{"compound": "CHOH on CO-precovered Ir(111) (7.8 CO/nm²)", "system": "simulation cell of 1.03 nm² in the surface plane", "method": "optB88-vdW//rev-vdW-DF2", "remark": "the same calculation in rev-vdW-DF2 missed its lab check on clean surfaces; the layer rearranges into a higher form than its reference, and a lower one may exist", "ΔE_f (vs. CH₄(g), H₂O(g), H₂(g)) [eV]": 1.44, "change in adsorbate binding energy from the clean surface (positive = weakened, negative = strengthened) [eV]": 0.53}